Computed values

compound; space group; system; method; average distance between the defect Be and its 4 neighbouring As atoms in a supercell of 64 lattice sites sampled at a single k-point [Å]; average distance between the defect Si and its 4 neighbouring As atoms in a supercell of 64 lattice sites sampled at a single k-point [Å]; net integrated spin magnetization [μB]
zinc-blende AlAs; F-43m; Be on Al's site next to Si on Al's site, charge 0, Cs symmetry; DFT-r2SCAN; 2.318; 2.405; 0